When Cd2SSe (I41/amd) (at 2 GPa) is calculated with DFT (PBEsol), the lowest zone-center optical phonon frequency (negative if imaginary) is 46.07 cm^-1. We ran r2SCAN+SOC on Ga6AlAsSb6 (Imm2) and found that its CBM effective mass is 0.03 m_0. When MoMnS4 (P2/m) is calculated with hybrid DFT (HSE06), the DOS near EF (about ±0.4 eV) is 0.255 states/eV per atom, the DOS spin polarization near EF is 69.78 % and the maximum local spin moment is 3.602 μB. We ran DFT (r2SCAN) on Ga2InB2As5 (R3m) and found that its lattice parameter along the a axis is 3.822 Å, its c lattice constant is 47.75 Å, its mass density is 5.364 g/cm3, its avg. NN distance rNN is 2.252 Å, its minimum distance from In to its nearest neighbors is 2.518 Å and its first-shell In bond distance (max.) is 2.597 Å. When Sr5Se2S2Te (Cm) is calculated with BEEF-vdW (remark: doubtful), the CBM effective mass is 0.43 m_0. When GaSe (Fm-3m) is calculated with hybrid DFT (HSE06), the heat of formation is -0.39 eV per atom. As measured, GaSe (phase not stated) has a formation enthalpy of -35 kcal/mol (298 K, combustion calorimetry). We ran r2SCAN+D3(BJ)-ATM on ZnHfO3 (R-3) and found that its CBM effective mass is 0.41 m_0. When delta-SnAu (P63/mmc) is calculated with WC (remark: without LO-TO splitting), the highest-frequency Γ mode without LO–TO splitting is 162 cm^-1.